We ran r2SCAN linear response, Monte Carlo on cobalt monoxide (space group Fm-3m) and found that its linear-response Néel temperature T_N is 338 K. As measured, CoO (rocksalt, Fm-3m) has a Néel temperature of 291 K (bulk, approximate).

When the (110) surface of ScTi4Mn2 (space group I4/mmm) is calculated with PBEsol, the γ_surf is 2.02 J/m2.

We ran r2SCAN+rVV10 on the (0001) surface of Cu3ZnTe4 (space group P3m1) and found that its γ_surf is 0.41 J/m2.

We ran r2SCAN on Ba2Al2Se5 (space group Pbca) and found that its density is 4.56 g cm⁻³, its E_hull (compound itself excluded from the hull) is 7 meV/atom and its E_coh per atom is 4.37 eV per atom.